Simulation summary

Crystal, Space group, System, Theory, Adsorption energy E_ads of OH calculated with the HSE06 hybrid functional [eV], E_ads(Cl) from HSE06 [eV], ΔE_ads(Cl) − ΔE_ads(OH) (HSE06) [eV]
Ti2SiC, P63/mmc, (10-10) surface, the study of adsorption in HSE06 (starting from r²SCAN's structures), -0.98, -1.66, -0.681